Simulation summary

| compound | symmetry | theory | result |
|---|---|---|---|
| NaTlV2O12P2 | P-1 | DFT (r2SCAN) | electron self-trapping energy 0.62 eV; self-trapped electron level depth 1.63 eV |
| ZnTiO3 | Fddd | DFT (r2SCAN) | electron self-trapping energy 0.29 eV; self-trapped electron level depth 1.09 eV; energy level below the CBM of an electron self-trapped on Ti 1.09 eV |